## Sc-Rh-Cu compound ScRhCu<sub>2</sub> in I4/mmm, (100) facet, d<sub>slab</sub> = 5.5 Å
DFT-PBEsol results
density of states within about 0.2 eV of the Fermi energy: 0.712 states/eV per atom

## AlSiTe in R-3m
EV93 results
computed E<sub>gap</sub>: 1.28 eV

## ordered Ba<sub>0.25</sub>Ca<sub>0.75</sub>Pd<sub>2</sub> in P3m1, neutral nitrogen at an interstitial site, 36-atom supercell, referenced to the pure elements
DFT-PBEsol results
E<sub>form</sub>: 0.49 eV

## Pt-Ni-Cu compound Pt<sub>5</sub>Ni<sub>4</sub>Cu in P4/mmm, (110) facet, d<sub>slab</sub> = 7.6 Å
DFT-HSE06 results
net magnetic moment μ: 0.67 μB per atom

## RaB<sub>2</sub>PbO<sub>6</sub> in R-3, neutral hydrogen at an interstitial site, 40-atom simulation cell
r2SCAN-L results
total magnetic moment per cell: 1 Bohr magnetons
largest local magnetic moment (spin contribution): 0.351 Bohr magnetons

## Ru-Ga compound RuGa<sub>2</sub> in Fddd, (001) facet, d<sub>slab</sub> = 8.7 Å
DFT-HSE06 results
computed E<sub>gap</sub>: 0.00 eV
measured: bulk RuGa2 (Fddd): band gap = 0.42 eV

## manganese cobalt gallium carbide (Mn<sub>2</sub>Co<sub>4</sub>Ga<sub>2</sub>C) in I4/mmm, (101) facet, d<sub>slab</sub> = 4.2 Å
DFT-PBEsol results
computed E<sub>gap</sub>: 0.00 eV

## TaRu2Fe in Fm-3m, (110) surface, 8.6 Å film
DFT-r2SCAN results
surface energy per unit area: 2.79 J m-2

## ordered In<sub>0.2</sub>Al<sub>0.8</sub>As<sub>0.6</sub>Sb<sub>0.4</sub> in Cm
DFT-PBEsol results
harmonic average of the effective mass of holes over crystal directions: 0.167 m_0
shear modulus (VRH average): 32.09 GPa
Hill-averaged Young's modulus: 81.83 GPa
ν<sub>VRH</sub>: 0.275
estimated Vickers hardness (empirical correlation): 4.846 GPa

## ZrAgAl in P63/mmc, (11-20) surface, 6.8 Å film
MS0 results
density of states within about 0.2 eV of the Fermi energy: 0.991 states/eV per atom

## InTaOBr<sub>4</sub> in C2, sheet, number of layers: 4
DFT-PBEsol results
electron effective mass: 0.43 m_0

## SrCuO2 in Cmcm
DFT-PBEsol results
atomic volume: 14.0 Å^3/atom

## lanthanum palladium silver germanide (La<sub>2</sub>Pd<sub>3</sub>AgGe<sub>4</sub>) in P-4m2, neutral palladium monovacancy (4-fold site), 30-atom supercell, referenced to the pure elements
DFT-HSE06 results
remark: doubtful: it includes the strain energy of another functional's geometry
E<sub>form</sub>: 2.18 eV

## hafnium zinc indium nitride (Hf<sub>4</sub>ZnInN<sub>2</sub>) in P-6m2, nickel on the zinc site, 1/4 substitution
N12 results
remark: doubtful: it includes the strain energy of another functional's geometry
ΔE<sub>sub</sub>: 0.40 eV

## ordered Li<sub>2</sub>S<sub>0.5</sub>Se<sub>0.5</sub> in P4/mmm, neutral sulfur monovacancy, 48-atom supercell, referenced to the pure elements
DFT-PBEsol results
E<sub>form</sub>: 4.65 eV

## La2FeZnC in P4/mmm
DFT-PBEsol results
enthalpy of formation: -0.19 eV/atom

## ordered Cd<sub>0.25</sub>Zn<sub>0.75</sub>S<sub>0.75</sub>Se<sub>0.25</sub> in P3m1
HSE12 results
computed largest energy gap near the Fermi level: 2.840 eV
computed energy gap between occupied and unoccupied states: 2.840 eV

## ordered Sc<sub>2</sub>Sn<sub>0.5</sub>Ge<sub>0.5</sub>O<sub>2</sub> in Cmmm
WC results
remark: doubtful: it includes the strain energy of another functional's geometry
mixing enthalpy with respect to I4/mmm Sc<sub>2</sub>SnO<sub>2</sub> and I4/mmm Sc<sub>2</sub>GeO<sub>2</sub>: 2.290 meV atom⁻¹

## Mg3Pt7, (100) film, about 14 Å thick ({110} on the underlying cubic axes), with In for the outermost Mg
DFT-PBEsol results
work function: 4.56 eV

## CuAl7 in P4/mmm, Mn substituting for Cu, 1 in 8
PET-OMat-S (machine-learned potential) results
ΔE<sub>sub</sub>: -0.40 eV

## hafnium platinum selenide (HfPt<sub>4</sub>Se<sub>10</sub>) in P-3m1, neutral hydrogen at an interstitial site, 45-atom simulation cell
rev-vdW-DF2 results
density of states within about 0.4 eV of the Fermi energy: 0.205 states/eV per atom

## NiB<sub>2</sub>SiO<sub>6</sub> in R-3, iron on the nickel site, 1/7 substitution
DFT-HSE06 results
remark: doubtful
computed largest energy gap near the Fermi level: 3.502 eV

## scandium selenide (Sc<sub>2</sub>Se<sub>3</sub>) in C2/c
SCAN+rVV10 results
computed largest energy gap near the Fermi level: 0.923 eV
computed energy gap between occupied and unoccupied states: 0.923 eV
measured: Sc2Se3 (Fddd): band gap = 2.13 eV

## ordered Lu<sub>2</sub>Sn<sub>0.5</sub>Ge<sub>0.5</sub>Te in I-4
DFT-r2SCAN results
harmonic average of the effective mass of holes over crystal directions: 0.581 m_0